DFT results

## NbVCrCo (I4/mmm)
LDA results
remark: doubtful: it includes the strain energy of another functional's geometry
mixing energy relative to V2CrCo and Nb2CrCo in the P4/mmm structure: 73.82 meV atom⁻¹

## NbV3Cr2Co2 (I4mm)
PBEsol results
mixing energy relative to V2CrCo and Nb2CrCo in the P4/mmm structure: 28.10 meV atom⁻¹
isotropic Poisson ratio (VRH): 0.363
aggregate compressional wave velocity VP: 6.311 km/s
S-wave velocity of the polycrystalline material: 2.924 km/s
elastic Debye temperature θD: 424.4 K